Calculated properties

H-Ge(100) surface (2×1, 1 H on each dimer atom), etch step (*Ge)2(*GeH)Ge(NH2) + H2O(g) → (*Ge)2Ge(NH2)(OH) + *GeH2 (H2O breaking the Ge-Ge dimer bond), in-plane cell area of 1.28 nm² / HSE06-D3(BJ)//r2SCAN+rVV10 (remark: r2SCAN+rVV10 missed its lab check on barriers) / activation barrier relative to the adsorbed reactants 1.31 eV / relative TS energy (separated reactants = 0) 0.91 eV / Ea,rev 0.96 eV
beta-Ga2O3 in C2/m, Li on Ga's site, charge -1, spin 1/2, on the Ga site with 4 O at a mean 1.84 Å, about Cs symmetry, nucleus: Ga with 6 O at 1.93 to 2.10 Å, 2.01 Å from the atom with the most spin, mean of 2 alike / DD-PBE0 on HSE06 geometries / CQ(⁶⁹Ga) 13.1 MHz / integrated spin magnetization in the atom's Voronoi volume -0.007 electrons
reaction TiCpCl3* → TiCl3* + (Cp)* on Si-terminated C54-TiSi2(111) precovered with 7.3 CH3 per nm², A = 1.36 nm² / optB88-vdW//rev-vdW-DF2 (remark: the same calculation in rev-vdW-DF2 missed its lab check on clean surfaces' barriers; the surface itself rearranges; the layer rearranges into a lower form than its reference; counts from the reactant's rearranged layer; the top may be too high, as its layer is in a higher form than the reactant's; may include a further rebuilding of the surface; only an estimate, as no saddle converged) / energy barrier for the surface reaction from the adsorbed initial state 3.17 eV
monoclinic HfO2 in P21/c, barium–tungsten complex (BaHf–WHf), ground-state configuration in each charge state / HSE06 (remark: the supercell may bias an open shell's anisotropy; not checked against measurements) / slope of defect formation energy vs. (001) biaxial tensile strain, charge state -2, Fermi level at VBM -353 meV/% / ∂E_form/∂ε for [100] uniaxial loading with free lateral relaxation, tensile strain positive, charge -2, Fermi energy at the VBM -183 meV/%
a-GaZnO (Ga:Zn = 5:1), Zn atom (bonded to 4 O at 1.92 to 2.04 Å), pristine, quenched model 7 / HSE06 on r2SCAN geometries (remark: such values missed their lab check; a learned potential made the glass) / ⁶⁷Zn quadrupolar coupling constant C_Q -19.4 MHz
hydroxylated α-Al2O3(0001) termination with 15.3 μ-OH/nm², C atom (in a molecule with no bond to the surface; bonded to 2 H and 2 C; one of 2 alike) of intact adsorbed BuOH, adsorbed at a surface density of 0.73 × 10¹⁴ per cm² / PBEsol ΔSCF on r2SCAN+rVV10 geometries (remark: not checked against measurements) / core-level C 1s binding-energy shift (relative to C bonded to 2 H and 2 C in gaseous BuOH, a mean over 2 such atoms) -0.94 eV
amorphous In-Ga oxide (In:Ga = 1:5), Ga atom (with a share of the trapped electrons; neighbours O at 1.90, 1.90 and 1.94 Å; nearest metal Ga at 2.66 Å; 1.47 Å from the defect) at an O vacancy (charge 0; the missing O was bonded to 1 In and 2 Ga; nearest metals Ga at 1.5 Å, Ga at 1.7 Å, In at 2.2 Å, Ga at 3.5 Å and Ga at 3.6 Å) / r2SCAN ΔSCF (remark: not checked against measurements; a learned potential made the glass) / Ga 2p XPS binding energy shift vs. the mean over Ga atoms in the defect-free film -0.39 eV
near-interface Si dangling bond backed by three O, SiO2 on Si0.5Ge0.5(001) strained to Si, 3.6 Å into the amorphous SiO2 from interface 2, total charge 0, reaction: Si-H + HCl → Si-Cl + H2 / HSE06 (remark: one path at one site in one model; not checked against measurements) / initial-state energy EIS referenced to the isolated neutral passivated dangling bond and HCl(g) 0.11 eV / transition-state energy relative to the isolated neutral passivated site and gas-phase HCl 1.78 eV / reaction energy referenced to isolated reactants, with the products fully separated -0.67 eV
a-Si2N2O, reaction Si-N + CH3OH → Si-OCH3 + H-N of one molecule with one Si-N bond, for a single 1.73 Å bond selected for its low transition-state energy, attacked Si coordinated by 1 O and 3 N, leaving N by 3 Si at 93° and 156° to that bond / transition-state theory on r2SCAN+rVV10 (remark: not checked against measurements; a learned potential made the glass; other bonds change too; includes the molecule's move from another atom, where it may react more easily; the attacked bond doesn't fully break; a higher saddle may lie on the way; no tunnelling or back reaction) / common logarithm of the preexponential factor A in s⁻¹ (T = 25 °C, zero-point contribution included) 14.8 / log₁₀ of the elementary-step rate constant in s⁻¹ once the molecule has reached the bond, at 400 °C 6.1 / common logarithm of the preexponential factor A in s⁻¹ (T = 400 °C, zero-point contribution included) 13.8 / log₁₀ of the elementary-step rate constant in s⁻¹ once the molecule has reached the bond, at 900 °C 9.1 / common logarithm of the preexponential factor A in s⁻¹ (T = 900 °C, zero-point contribution included) 13.6
cubic GaP, iodine-on-phosphorus substitution (IP) / r²SCAN / shortest I–Ga bond length, q = +1 2.75 Å / off-center distance of the I dopant, charge state +1 0.18 Å / shortest I–Ga bond length, q = 0 2.75 Å / off-center distance of the I dopant, charge state 0 0.29 Å
a-InZnO (In:Zn = 1:3), O atom (bonded to 4 Zn; to 5 Zn without the defect; 2.29 Å from the defect) at an O vacancy (charge +2; the missing O was bonded to 4 Zn; nearest metals Zn at 1.8 Å, Zn at 1.9 Å, Zn at 2.0 Å, Zn at 2.1 Å and Zn at 3.0 Å) / LAK on r2SCAN geometries (remark: such values missed their lab check; a learned potential made the glass) / ¹⁷O quadrupole coupling constant (C_Q) -2.66 MHz
regular Si atom (as a self-trapping site) near the interface of SiO2 on Si(001) (model 3), 4-coordinated site (all O) in amorphous SiO2, 4.1 Å away from interface 2 / HISS (remark: one site in one model; shallow levels aren't counted) / charge state of lowest formation energy over the whole Si band gap 0.00 e
thermal-mode ALD Mo on Mo(110) (precursor: MoO2Br2, co-reactant: Zn(C2H5)2), doses: 10 Pa for 2 s then 100 Pa for 10 s, with 5 s purges / a mean-field microkinetic model on RPBE//rev-vdW-DF2 (worse than guessing on published processes) (remark: this model missed its lab check; saturation is unsure, as dense layers rebuild the surface; no growth of Mo, with solid C favoured; that may be false, as this functional puts deposition too far uphill) / net Mo atom uptake per ALD cycle at 400 °C 0.00 atoms/nm²
vapor-phase ligand metathesis of TaH3Cl2 with SiH4 giving TaH4Cl and SiH3Cl / CCSD(T)//ωB97X-D3(BJ) (remark: not checked against measurements) / ΔrH(298 K) 131.6 kJ/mol
diamond cubic Si in Fd-3m, gold–indium complex (AuSi–InSi), charge 0, spin 1, about C3v symmetry, nucleus: Si with 4 Si at 2.35 to 2.36 Å, 7.73 Å from the atom with the most spin, mean of 6 alike / PBEsol on HSE06 geometries (remark: the ground state is unsure) / integrated spin magnetization in the atom's Voronoi volume 0.013 electrons
Cu(dmap) adsorbed on Al-terminated θ-CuAl2(001) precovered with 10.9 O per nm², 1.83 nm² cell, dmap: 1-dimethylamino-2-propoxide / rev-vdW-DF2 (remark: the surface itself rearranges; the layer rearranges into a lower form than its reference) / length of the longest C-N bond within the adsorbed species 1.49 Å